We ran r2SCAN+rVV10 on Ba8Sb5I (I-4) and found that its electron density-of-states effective mass is 0.78 m_0, its effective conduction band density of states (300 K) is 1.7e+19 cm⁻³, its energy separation to the next conduction band is 0.02 eV, its hole effective mass is 0.71 m_0, its hole density-of-states effective mass is 1.3 m_0 and its hole effective density of states (Nv) at room temperature is 3.8e+19 cm⁻³. When Tl4TiSe4 (P21/c) is calculated with r2SCAN+rVV10 shifted to the HSE06 gap, the computed onset–gap separation (E_onset − E_gap) is 0.05 eV, the direct absorption edge (α = 10 μm⁻¹) is 2.84 eV, the linear absorption coefficient (direct transitions, 589 nm) is 0.00 per μm and the ideal PCE at 0.5 μm absorber thickness (direct transitions only) is 9.0 %. We ran r2SCAN+rVV10 on Tl3CmBr6 (P21/c) and found that its computed electronic band gap E_g with SOC included is 2.80 eV. When Rb2SeCl4 (I4/mmm) is calculated with r2SCAN+rVV10, the V_zz(Rb) is -1.10 ×10²¹ V/m², the η_Q(Rb) is 0.00, the magnitude of the Rb quadrupole coupling constant is 3.55 MHz, the Rb NQR frequency ν_NQR (highest line) is 1.78 MHz, the V_zz(Se) is -108 ×10²¹ V/m² and the η_Q(Se) is 0.00. When Pt6TlSn (P4/mmm) is calculated with DFT-r2SCAN, the real part of the dielectric constant at a wavelength of 633 nm is 1.8 and the dielectric loss factor ε″ at 633 nm wavelength is 43. When C23H14N2 (P2_1) is calculated with r2SCAN+rVV10, the formation enthalpy is 0.04 eV/atom. When VTe4 (P4/mcc) is calculated with r2SCAN+rVV10, the electron effective mass in the ab plane is 0.34 m_0 and the m_e* along c is 1.8 m_0. We ran DFT-r2SCAN on YMg2AgAu4 (R-3m) and found that its reflectance dip wavelength is 460 nm and its R at the reflectance dip is 56 %. When AlTeS2 (R-3m) is calculated with DFT-r2SCAN, the formation enthalpy is -0.69 eV/atom. We ran r2SCAN+rVV10 on SrLa2Se3 (P-3m1) and found that its free-carrier plasma energy without interband screening is 2.92 eV, its lowest principal unscreened plasma frequency is 1.52 eV, its energy of the lowest-lying plasmon is 1.79 eV, its transparency window width above the plasmon energy is 0.00 eV, its solar absorptance at zero transmittance is 57 % and its T_lum (film thickness 10 nm) is 73 %. We ran r2SCAN+U+rVV10 on Ag4CuCl7 (Cm) and found that its magnetization M is 0.11 Bohr magnetons per atom. When Ag5Ga2Sn2 (P-1) is calculated with DFT-r2SCAN, the per-atom electron population of the occupied Ag(4d) states is 9.8, the mean energy of the filled silver 4d states measured from the Fermi level is -5.26 eV, the per-atom electron population of the occupied Ga(4s) states is 1.4, the mean energy of the filled gallium 4s states measured from the Fermi level is -6.45 eV, the per-atom electron population of the occupied Ga(4p) states is 2.4 and the mean energy of the filled gallium 4p states measured from the Fermi level is -3.67 eV. When Ba2Mg2MnF10 (C2/m) is calculated with r2SCAN+U, the magnetization M is 0.33 Bohr magnetons per atom. When Na3Th(PO4)(P2O7) (P-1) is calculated with DFT-r2SCAN, the K_0 is 69 GPa. When Sr2CoSnO6 (P4/mmm) is calculated with r2SCAN+U, the magnitude of the Co spin magnetic moment with spin-orbit coupling is 2.47 μB. We ran DFT-r2SCAN on pentaniobium trisilicide (Nb5Si3) (I4/mcm) and found that its Drude plasma frequency is 3.64 eV, its √⟨v_F²⟩ is 4.73 ×10⁵ m/s, its ρ_0 × λ is 18.3 ×10⁻¹⁶ Ω m², its ħω_p,min is 3.61 eV, its ω_p,max is 3.70 eV and its product of resistivity and electron mean free path along the most favourable axis is 17.6 ×10⁻¹⁶ Ω m². We ran DFT-HSE06 on CaBiMnO5 (P21/c) and found that its computed VBM–CBM gap is 2.68 eV. When CePrO2Te (I4mm) is calculated with r2SCAN shifted to the HSE06 gap, the refractive index extrapolated to infinite wavelength is 2.30, the ε_∞ is 5.27, the index of refraction at 589 nm is 2.39, the Δn (long-wavelength limit) is 0.110, the Δn at 589 nm is 0.121 and the direct absorption edge (α = 1 μm⁻¹) is 2.87 eV. When Cs6ICl5 (C2/m) is calculated with r2SCAN+rVV10, the energy spacing of the two uppermost valence bands is 0.00 eV. When EuPd2Sb2 (P4/nmm) is calculated with DFT-r2SCAN, the logarithmic volume derivative of the magnetic moment is 0.03 and the bulk modulus B is 86.9 GPa. When ThTa2O7 (C2/m) is calculated with DFT-r2SCAN, the dE_g/dP is 10.0 meV/GPa, the computed band gap volume deformation potential is -1.83 eV, the computed volume deformation potential of the minimum direct band gap is -1.85 eV and the bulk modulus B is 182 GPa. We ran DFT-r2SCAN on Ni3Ir2 (R-3m) and found that its imaginary dielectric function ε_2 (interband only) at 3 eV is 13 and its imaginary dielectric function ε_2 (interband only) at 5 eV is 5.6. We ran DFT-r2SCAN on VFePd4 (Pmmm) and found that its magnetization M is 0.36 Bohr magnetons per atom. When YScMg3 (P-1) is calculated with DFT-r2SCAN, the yttrium 4d density of states at the Fermi energy per eV per yttrium atom is 1.36 and the scandium 3d density of states at the Fermi energy per eV per scandium atom is 1.48. We ran DFT-r2SCAN on Ca2ScNi3As4 (P-4m2) and found that its resistivity × MFP, worst axis is 95.8 ×10⁻¹⁶ Ω m². When C26H24Cl2FeN8O10S2 (P-1) is calculated with r2SCAN+rVV10, the per-atom electron population of the occupied Cl(3p) states is 1.4 and the barycentre of the filled part of the Cl 3p band referenced to the valence band edge E_v is -9.15 eV. When TaNb2B2 (P4/mbm) is calculated with DFT-r2SCAN (remark: metallic, and in good metals electrons carry most of the heat), the Pugh's ratio B/G is 1.37, the longitudinal acoustic velocity is 7.03 km s⁻¹, the shear-wave speed c_s is 4.28 km s⁻¹, the Debye sound velocity v_D is 4.73 km s⁻¹, the Debye temperature θ_D is 604 K and the minimum phonon thermal conductivity is 1.6 W/mK. When Sc5Ru4Ir (P4/mmm) is calculated with DFT-r2SCAN, the CIELAB lightness is 69, the a* is -6, the CIE b* is 0.00 and the chroma C* is 6. When Rb4PtSi2O7 (P-1) is calculated with DFT-r2SCAN, the energy spacing of the two uppermost valence bands is 0.13 eV. When NbCuGe (I4/mmm) is calculated with DFT-r2SCAN, the 450 nm reflectance is 46 %, the 550 nm reflectance is 51 %, the 633 nm reflectance is 53 % and the 650 nm reflectance is 53 %. We ran r2SCAN+U on CoSn(BO3)2 (R-3) and found that its magnitude of the Co spin magnetic moment with spin-orbit coupling is 2.66 μB and its total spin magnetic moment with spin-orbit coupling is 3.00 μB per formula unit. We ran DFT-r2SCAN on Ca2SnO2S2 (C2/m) and found that its V_zz(Ca) is 3.33 ×10²¹ V/m², its η_Q(Ca) is 0.43, its magnitude of the Ca quadrupole coupling constant is 3.28 MHz, its Ca NQR frequency ν_NQR (highest line) is 0.690 MHz, its V_zz(Sn) is -20.7 ×10²¹ V/m² and its η_Q(Sn) is 0.04.